| Crystal | Space group | Functional | net spin moment [μB per atom] |
|---|---|---|---|
| lithium manganese iron oxide Li₅Mn₂Fe₃O₁₀ | No. 15 | r2SCAN+U | 0.0 |